Simulation summary

Q: What does r²SCAN+D3(BJ)-ATM give for elpasolite cesium silver bismuth chloride (biaxial ε_∥ = -2.4%, (001) plane)?
A: The static dielectric constant ε_0 is 10.5.

Q: What does DFT-PBEsol give for LaAlSeS in Pm?
A: The static dielectric constant ε_0 is 29.1.

Q: What does DFT-PBEsol give for MgSnAsP in I212121 (on the lattice of MgGeAsP) (remark: doubtful)?
A: The static dielectric constant ε_0 is 12.6.

Task: estimate the DFT-PBEsol result for KAgPtF6 in P312.
Answer: static dielectric constant ε_0 6.4

Q: What does DFT-r2SCAN give for ScAsO3 in R3m (same cell size and shape as YAsO3) (remark: doubtful: two programs disagree under PBEsol)?
A: The static dielectric constant ε_0 is 30.4.

Task: estimate the DFT-r2SCAN result for TlPF6 (thallium(I) hexafluorophosphate) in R-3m (biaxial ε_∥ = +0.8%, (0001) plane).
Answer: static dielectric constant ε_0 8.9

Q: What does DFT-r2SCAN give for Y3ScO6 in R-3 (+2% [11-20] uniaxial strain, lateral dimensions fixed)?
A: The static dielectric constant ε_0 is 13.8.

Task: estimate the DFT-r2SCAN result for Ca2VAsO7 in Cm (uniaxial strain ∥ [100]: +1%).
Answer: static dielectric constant ε_0 8.3

Q: What does DFT-PBEsol give for Cd2YPO6 in R-3?
A: The static dielectric constant ε_0 is 32.1.

Task: estimate the DFT-r2SCAN result for Sr2TaNO3 in Cmcm (-3.6% biaxial strain parallel to (010), zero out-of-plane strain) (remark: doubtful).
Answer: static dielectric constant ε_0 40.9

Q: What does DFT-PBEsol give for ZnCN2 (zinc cyanamide) in I-42d (uniaxial strain ∥ [110]: -0.5%)?
A: The static dielectric constant ε_0 is 6.9.

Q: What does r²SCAN+D3(BJ) give for SbAlO3 in R3m?
A: The static dielectric constant ε_0 is 16.4.